First-principles data

We ran r2SCAN+rVV10 on P42/nmc-phase ZrO<sub>2</sub> whose cation sites are 12.5% Er and whose O sites are 3.12% vacant, the vacancies compensating the dopant (stress-free, one quasi-random Zr28Er4O62 cell) and found that its Born effective charge Z* of Er (average) is 3.98 e, its Born effective charge Z* of Zr (average) is 5.40 e and its Born effective charge Z* of O (average) is -2.69 e.

When a substitutional tantalum impurity at the beryllium site in alpha-BeO is calculated with DD-RSH-CAM (remark: spin-orbit coupling matters here, and is left out; less sure for a partly filled d or f shell; the host's gap may be too wide), the (0/-) defect level above the top of the valence band is 9.02 eV and the (0/-) defect level below the bottom of the conduction band is 2.65 eV.